Computed values

Compound & Space group & Case & Theory & Remark & Result \\
\hline
GaVS$_{2}$Se$_{2}$ & P$\bar{4}$m2 & -4.5% biaxial strain in the (001) plane, other dimensions held & DFT (LDA) & - & density of states within about 0.2 eV of the Fermi level 0.467 states/eV per atom; spin polarisation near the Fermi level 57.25 %; largest spin moment on one atom 1.205 μB \\
titanium tantalum niobium nitride TiTaNb$_{2}$N$_{4}$ & P3m1 & +3% biaxial strain in the (0001) plane & r2SCAN+D3(BJ) & - & density of states within about 0.2 eV of the Fermi level 0.318 states/eV per atom; energy relative to the unstrained cell 41.15 meV/atom; mean in-plane stress, positive in tension 20.37 GPa \\
MnCoPtNi & Pmm2 & - & DFT-PBE & - & density of states within about 0.2 eV of the Fermi level 0.964 states/eV per atom; mean Fermi velocity 2.575 10⁵ m/s; spin polarisation near the Fermi level -23.35 %; largest spin moment on one atom 3.158 μB \\
intermetallic NiCu$_{3}$ & Cmmm & - & DFT-PBEsol & - & density of states within about 0.2 eV of the Fermi level 0.500 states/eV per atom; mean Fermi velocity 4.965 10⁵ m/s \\
fcc In & - & - & PBEsol+SOC & - & density of states within about 0.2 eV of the Fermi level 0.462 states/eV per atom; mean Fermi velocity 14.05 10⁵ m/s \\
tantalum niobium vanadium nitride TaNb$_{2}$V$_{2}$N$_{5}$ & R3m & at 8 GPa & DFT-PBEsol & - & density of states within about 0.2 eV of the Fermi level 0.618 states/eV per atom \\
ordered Mg$_{0.75}$Cd$_{0.25}$ & Pm$\bar{3}$m & - & PBE+U & - & density of states within about 0.2 eV of the Fermi level 0.433 states/eV per atom; mean Fermi velocity 10.63 10⁵ m/s; shear modulus (Hill average) 15.33 GPa; Young's modulus (Hill average) 40.68 GPa; elastic constant C11 52.85 GPa; elastic constant C12 32.29 GPa \\
Hf$_{2}$ZrSe$_{5}$Te & Cm & -1.5% biaxial strain in the (100) plane & PBE+D3(BJ) & doubtful & density of states within about 0.2 eV of the Fermi level 0.147 states/eV per atom \\
MnP-type FeP & Pnma & - & DFT-r2SCAN & doubtful & density of states within about 0.2 eV of the Fermi level 0.101 states/eV per atom \\
neodymium iridium boride NdIr$_{3}$B$_{2}$ & P6/mmm & - & DFT (LDA) & - & density of states within about 0.2 eV of the Fermi level 1.925 states/eV per atom; spin polarisation near the Fermi level 91.65 %; largest spin moment on one atom 3.259 μB \\
intermetallic InAl$_{2}$Bi$_{3}$ & P3m1 & - & r2SCAN+rVV10 & - & density of states within about 0.2 eV of the Fermi level 0.485 states/eV per atom \\
hafnium molybdenum nitride HfMo$_{3}$N$_{4}$ & P2/m & -3% biaxial strain in the (001) plane & LAK & - & density of states within about 0.2 eV of the Fermi level 0.418 states/eV per atom \\
intermetallic Mo$_{4}$Re & C2/m & -1% biaxial strain in the (001) plane & LAK & - & density of states within about 0.2 eV of the Fermi level 0.708 states/eV per atom \\
zirconium platinum nickel silicide ZrPtNi$_{2}$Si$_{4}$ & Pm & +1.5% shear strain between [010] and [001] & DFT-r2SCAN & - & density of states within about 0.2 eV of the Fermi level 0.371 states/eV per atom; energy relative to the unstrained cell 0.654 meV/atom; shear stress 0.948 GPa \\
intermetallic CoPtAl$_{2}$ & P4/mmm & -1% biaxial strain in the (001) plane & optB86b-vdW & - & density of states within about 0.2 eV of the Fermi level 0.391 states/eV per atom; mean Fermi velocity 5.757 10⁵ m/s; spin polarisation near the Fermi level 6.51 %; largest spin moment on one atom 0.771 μB \\
HfZrC2 & P4/mmm & -3% uniaxial strain along [100] & DFT-PBEsol & - & density of states within about 0.2 eV of the Fermi level 0.141 states/eV per atom \\
lithium copper lead nitride LiCuPbN$_{2}$ & P$\bar{4}$m2 & at 8 GPa & DFT (LDA) & doubtful & density of states within about 0.2 eV of the Fermi level 0.093 states/eV per atom \\
strontium manganese osmium oxide SrMnOsO$_{4}$ & I4mm & - & DFT-r2SCAN & - & density of states within about 0.2 eV of the Fermi level 0.358 states/eV per atom; spin polarisation near the Fermi level 12.47 %; largest spin moment on one atom 3.991 μB \\
alpha-NiS & P63/mmc & +2.4% biaxial strain in the (0001) plane, other dimensions held & DFT (LDA) & - & density of states within about 0.2 eV of the Fermi level 0.658 states/eV per atom; mean Fermi velocity 3.609 10⁵ m/s; energy relative to the unstrained cell 16.92 meV/atom; mean in-plane stress, positive in tension 8.450 GPa \\
SnWSe4 & P2/m & at 1 GPa & rev-vdW-DF2 & - & density of states within about 0.2 eV of the Fermi level 0.390 states/eV per atom \\
InGa$_{3}$N$_{2}$As$_{2}$ & Pm & +2.25% biaxial strain in the (001) plane & DFT-PBE & - & density of states within about 0.2 eV of the Fermi level 0.100 states/eV per atom \\
Co2PI & P-6m2 & at 5 GPa & DFT-PBEsol & - & density of states within about 0.2 eV of the Fermi level 0.754 states/eV per atom; mean Fermi velocity 3.106 10⁵ m/s \\
ordered Zn$_{0.5}$Cd$_{0.5}$ & Pm$\bar{3}$m & at 1 GPa & DFT-PBE & - & density of states within about 0.2 eV of the Fermi level 0.381 states/eV per atom; mean Fermi velocity 14.51 10⁵ m/s; elastic constant C11 35.84 GPa; elastic constant C12 59.94 GPa; elastic constant C44 -1.76 GPa \\
intermetallic Sc$_{2}$Al & P6$_{3}$/mmc & - & DFT-PBE & - & density of states within about 0.2 eV of the Fermi level 1.240 states/eV per atom \\